{"compound": "Al6WNb", "space_group": "P4/mmm", "method": "r²SCAN", "states at the Fermi level per eV per atom of its element (Nb 4d)": 0.41, "states at the Fermi level per eV per atom of its element (W 5d)": 1.26, "states at the Fermi level per eV per atom of its element (Al 3p)": 0.12}
{"compound": "Pd21Ge8", "space_group": "I41/a", "method": "r²SCAN", "states at the Fermi level per eV per atom of its element (Pd 4d)": 0.20, "states at the Fermi level per eV per atom of its element (Ge 4s)": 0.053, "states at the Fermi level per eV per atom of its element (Ge 4p)": 0.32}
{"compound": "SnCr4CuSe8", "space_group": "F-43m", "method": "r²SCAN", "states at the Fermi level per eV per atom of its element (Cu 3d)": 0.057, "states at the Fermi level per eV per atom of its element (Cr 3d)": 0.39, "states at the Fermi level per eV per atom of its element (Sn 5s)": 0.51, "states at the Fermi level per eV per atom of its element (Sn 5p)": 0.082, "states at the Fermi level per eV per atom of its element (Se 4p)": 0.16}
{"compound": "Pt9Mn2Sc", "space_group": "P4/mmm", "method": "r²SCAN", "states at the Fermi level per eV per atom of its element (Sc 3d)": 0.21, "states at the Fermi level per eV per atom of its element (Mn 3d)": 0.22, "states at the Fermi level per eV per atom of its element (Pt 5d)": 0.83}
{"compound": "Al10Rh2Sr", "space_group": "Cmcm", "method": "r²SCAN", "states at the Fermi level per eV per atom of its element (Sr 4d)": 0.16, "states at the Fermi level per eV per atom of its element (Rh 4d)": 0.15, "states at the Fermi level per eV per atom of its element (Al 3p)": 0.11}
{"compound": "RuMoTi6", "space_group": "I4/mmm", "method": "r²SCAN", "states at the Fermi level per eV per atom of its element (Ti 3d)": 0.76, "states at the Fermi level per eV per atom of its element (Mo 4d)": 0.50, "states at the Fermi level per eV per atom of its element (Ru 4d)": 0.23}
{"compound": "InCo4Hf", "space_group": "F-43m", "method": "r²SCAN", "states at the Fermi level per eV per atom of its element (Hf 5d)": 0.69, "states at the Fermi level per eV per atom of its element (Co 3d)": 1.58, "states at the Fermi level per eV per atom of its element (In 5s)": 0.036, "states at the Fermi level per eV per atom of its element (In 5p)": 0.69}
{"compound": "Cu2PdSr2", "space_group": "C2/m", "method": "r²SCAN", "states at the Fermi level per eV per atom of its element (Sr 4d)": 0.43, "states at the Fermi level per eV per atom of its element (Pd 4d)": 0.15, "states at the Fermi level per eV per atom of its element (Cu 3d)": 0.070}
{"compound": "Zr2Fe3Ni4", "space_group": "C2/m", "method": "r²SCAN", "states at the Fermi level per eV per atom of its element (Zr 4d)": 0.59, "states at the Fermi level per eV per atom of its element (Fe 3d)": 0.75, "states at the Fermi level per eV per atom of its element (Ni 3d)": 0.51}
{"compound": "Sc3MgIr8", "space_group": "P3m1", "method": "r²SCAN", "states at the Fermi level per eV per atom of its element (Sc 3d)": 0.34, "states at the Fermi level per eV per atom of its element (Ir 5d)": 0.42}
{"compound": "Al3RuSc2", "space_group": "R-3m", "method": "r²SCAN", "states at the Fermi level per eV per atom of its element (Sc 3d)": 0.86, "states at the Fermi level per eV per atom of its element (Ru 4d)": 0.92, "states at the Fermi level per eV per atom of its element (Al 3p)": 0.28}
{"compound": "Rh3Cr2", "space_group": "I4/mmm", "method": "r²SCAN", "states at the Fermi level per eV per atom of its element (Cr 3d)": 0.83, "states at the Fermi level per eV per atom of its element (Rh 4d)": 0.91}
{"compound": "Ti3CSe", "space_group": "Cmcm", "method": "r²SCAN", "states at the Fermi level per eV per atom of its element (Ti 3d)": 0.62, "states at the Fermi level per eV per atom of its element (C 2p)": 0.057, "states at the Fermi level per eV per atom of its element (Se 4p)": 0.071}
{"compound": "GaZn6", "space_group": "R-3", "method": "r²SCAN", "states at the Fermi level per eV per atom of its element (Zn 3d)": 0.006, "states at the Fermi level per eV per atom of its element (Ga 4s)": 0.095, "states at the Fermi level per eV per atom of its element (Ga 4p)": 0.37}
{"compound": "AuPtZr4", "space_group": "P4/mcc", "method": "r²SCAN", "states at the Fermi level per eV per atom of its element (Zr 4d)": 1.11, "states at the Fermi level per eV per atom of its element (Pt 5d)": 0.15, "states at the Fermi level per eV per atom of its element (Au 5d)": 0.10}
{"compound": "Y5Bi3S", "space_group": "P63/mcm", "method": "r2SCAN+rVV10", "states at the Fermi level per eV per atom of its element (Y 4d)": 0.86, "states at the Fermi level per eV per atom of its element (Bi 6s)": 0.007, "states at the Fermi level per eV per atom of its element (Bi 6p)": 0.084, "states at the Fermi level per eV per atom of its element (S 3p)": 0.040}
{"compound": "Ir5Sc3B2", "space_group": "P4/mbm", "method": "r²SCAN", "states at the Fermi level per eV per atom of its element (Sc 3d)": 0.086, "states at the Fermi level per eV per atom of its element (Ir 5d)": 0.15, "states at the Fermi level per eV per atom of its element (B 2p)": 0.065}
{"compound": "Ir2Ni4Sr3As6", "space_group": "Immm", "method": "r²SCAN", "states at the Fermi level per eV per atom of its element (Sr 4d)": 0.39, "states at the Fermi level per eV per atom of its element (Ni 3d)": 0.53, "states at the Fermi level per eV per atom of its element (Ir 5d)": 0.67, "states at the Fermi level per eV per atom of its element (As 4s)": 0.025, "states at the Fermi level per eV per atom of its element (As 4p)": 0.34}
{"compound": "AgPd12Zr3", "space_group": "P4/mmm", "method": "r²SCAN", "states at the Fermi level per eV per atom of its element (Zr 4d)": 0.27, "states at the Fermi level per eV per atom of its element (Pd 4d)": 0.18, "states at the Fermi level per eV per atom of its element (Ag 4d)": 0.11}
{"compound": "Sc4Ga3", "space_group": "R-3", "method": "r²SCAN", "states at the Fermi level per eV per atom of its element (Sc 3d)": 0.99, "states at the Fermi level per eV per atom of its element (Ga 4s)": 0.017, "states at the Fermi level per eV per atom of its element (Ga 4p)": 0.26}
{"compound": "Hf2TiNi2Pd2P4", "space_group": "Pm", "method": "r²SCAN", "states at the Fermi level per eV per atom of its element (Hf 5d)": 0.16, "states at the Fermi level per eV per atom of its element (Ti 3d)": 0.39, "states at the Fermi level per eV per atom of its element (Ni 3d)": 0.17, "states at the Fermi level per eV per atom of its element (Pd 4d)": 0.063, "states at the Fermi level per eV per atom of its element (P 3p)": 0.068}
{"compound": "Al14GaAg", "space_group": "Amm2", "method": "r²SCAN", "states at the Fermi level per eV per atom of its element (Ag 4d)": 0.088, "states at the Fermi level per eV per atom of its element (Ga 4s)": 0.11, "states at the Fermi level per eV per atom of its element (Ga 4p)": 0.25, "states at the Fermi level per eV per atom of its element (Al 3p)": 0.25}
{"compound": "Pb3Yb", "space_group": "Pm-3m", "method": "r²SCAN", "states at the Fermi level per eV per atom of its element (Yb 5d)": 0.22, "states at the Fermi level per eV per atom of its element (Yb 4f)": 0.16, "states at the Fermi level per eV per atom of its element (Pb 6s)": 0.023, "states at the Fermi level per eV per atom of its element (Pb 6p)": 0.20}
{"compound": "Rh2HfLa", "space_group": "P4/mmm", "method": "r²SCAN", "states at the Fermi level per eV per atom of its element (La 5d)": 1.17, "states at the Fermi level per eV per atom of its element (La 4f)": 0.13, "states at the Fermi level per eV per atom of its element (Hf 5d)": 0.60, "states at the Fermi level per eV per atom of its element (Rh 4d)": 0.44}